{"compound": "Co4ScTi", "space_group": "F-43m", "method": "WC", "atomic volume [Å³ per atom]": 12.4}
{"compound": "CaMg5N4", "space_group": "C2", "method": "r2SCAN+D4", "atomic volume [Å³ per atom]": 12.8}
{"compound": "CGa2S", "space_group": "I-42d", "method": "DFT (PBEsol)", "atomic volume [Å³ per atom]": 15.7}
{"compound": "BaRh2Ga3", "space_group": "P6/mmm", "method": "r2SCAN+SOC", "atomic volume [Å³ per atom]": 19.4}
{"compound": "CsLaO2", "space_group": "R3m", "method": "PET-MAD-S 1.6 (machine-learned potential)", "atomic volume [Å³ per atom]": 21.1}
{"compound": "Cl4Fr2Sn", "space_group": "I4/mmm", "method": "r2SCAN meta-GGA", "atomic volume [Å³ per atom]": 39.3}
{"compound": "Rb2NaLiSe2", "space_group": "P-4m2", "method": "r2SCAN-L", "atomic volume [Å³ per atom]": 28.5}
{"compound": "LuRb2S4Sc", "space_group": "P2/m", "method": "optB88-vdW", "atomic volume [Å³ per atom]": 25.1}
{"compound": "Br5GaK4", "space_group": "I4", "system": "under biaxial strain of +3% in the (001) plane", "method": "PET-MAD-S 1.6 (machine-learned potential)", "atomic volume [Å³ per atom]": 37.5}
{"compound": "BaCo2F6", "space_group": "P-31m", "method": "MACE-MPA-0 (machine-learned potential)", "atomic volume [Å³ per atom]": 16.5}
{"compound": "Co3Ga2Ge", "space_group": "Cmmm", "method": "vdW-DF2", "atomic volume [Å³ per atom]": 13.2}
{"compound": "Au2BiGe2Sb", "space_group": "Pm", "method": "r2SCAN meta-GGA", "atomic volume [Å³ per atom]": 22.7}
{"compound": "Mg3CaO4", "space_group": "Cmmm", "method": "revTPSS", "atomic volume [Å³ per atom]": 10.7}
{"compound": "ordered Hf0.5Zr0.5Mo", "space_group": "P4/mmm", "method": "WC", "atomic volume [Å³ per atom]": 17.9}
{"compound": "K2Li4BiSb", "space_group": "Pmm2", "system": "-1.5% uniaxial strain along [001]", "method": "r2SCAN meta-GGA", "atomic volume [Å³ per atom]": 28.1}
{"compound": "CaEuSn4", "space_group": "P2/m", "method": "DFT (PBEsol)", "atomic volume [Å³ per atom]": 29.5}